First-principles data

[r²SCAN with spin–orbit coupling] orthorhombic hafnium diphosphide (HfP2) [Pnma], n-type conduction (remark: The undoped crystal's own electrons and holes change the coefficient by 10 μV/K or more up to 10²¹ per cm³ at 300 K, up to 10²¹ at 600 K and up to 10²¹ at 900 K, and the second set's often at heavier doping and lower temperature too. Those values hang on the overlap, and on giving electrons and holes the same relaxation time. r2SCAN can close a real gap. HSE06 gives these bands no gap): thermopower at 900 K for a doping level of 1e+18 cm⁻³ = -9 μV/K, thermopower at 900 K for a doping level of 1e+19 cm⁻³ = -9 μV/K, thermopower at 900 K for a doping level of 1e+20 cm⁻³ = -11 μV/K, thermopower at 900 K for a doping level of 1e+21 cm⁻³ = -30 μV/K
[r²SCAN with spin–orbit coupling] As2Se3 [R-3m], holes (remark: The undoped crystal's own electrons and holes change the coefficient by 10 μV/K or more up to 10¹⁸ per cm³ at 600 K and up to 10¹⁹ at 900 K, and the second set's often at heavier doping and lower temperature too. Those values, of which some even have their sign reversed, hang on the gap, and on giving electrons and holes the same relaxation time. r2SCAN usually makes a gap too narrow. HSE06 gives these bands a gap of 0.74 eV): thermopower at 900 K for a doping level of 1e+18 cm⁻³ = -35 μV/K, thermopower at 900 K for a doping level of 1e+19 cm⁻³ = 288 μV/K, thermopower at 900 K for a doping level of 1e+20 cm⁻³ = 314 μV/K, thermopower at 900 K for a doping level of 1e+21 cm⁻³ = 139 μV/K
[HSE06 with spin–orbit coupling] TaRuP [Pnma], holes: thermopower at 900 K for a doping level of 1e+18 cm⁻³ = -5 μV/K, thermopower at 900 K for a doping level of 1e+19 cm⁻³ = -5 μV/K, thermopower at 900 K for a doping level of 1e+20 cm⁻³ = -5 μV/K, thermopower at 900 K for a doping level of 1e+21 cm⁻³ = -1 μV/K
[r²SCAN with spin–orbit coupling] rhombohedral NaSmS2 [R-3m], n-type conduction: thermopower at 900 K for a doping level of 1e+18 cm⁻³ = -678 μV/K, thermopower at 900 K for a doping level of 1e+19 cm⁻³ = -480 μV/K, thermopower at 900 K for a doping level of 1e+20 cm⁻³ = -286 μV/K, thermopower at 900 K for a doping level of 1e+21 cm⁻³ = -118 μV/K